DFT results

AlI2 on Al/Co-terminated CoAl(110) with 6.6 preadsorbed Cl atoms/nm², 0.91 nm² surface supercell by rev-vdW-DF2 (remark: an adsorbed state may be short-lived) → closest Al(ads)–Co(surf) contact 2.33 Å, shortest Al(adsorbate)–Al(surface) bond length 3.00 Å, closest I(ads)–Co(surf) contact 2.64 Å, closest I(ads)–Al(surf) contact 3.17 Å, longest intra-adsorbate Al-I bond length 2.84 Å